According to GGA-PBEsol, ScIrCoGa in F-43m has an elastic constant C44 of 101.5 GPa, a Drude plasma energy (mean over directions) of 2.473 eV, a resistivity times mean free path, ρλ (mean over directions) of 43.75 10⁻¹⁶ Ω m², a Poisson's ratio (Hill average) of 0.299, a longitudinal speed of sound in a polycrystal of 5.280 km/s and a transverse speed of sound in a polycrystal of 2.825 km/s.

At the PBEsol+D3 level, rhombohedral BiCsSe2 in #160 shows a calculated band gap of 0.92 eV.